DFT results

* Cd2I3Cl (space group R-3m), sheet, 2 layers: PBEsol+D3 ionization energy 6.3 eV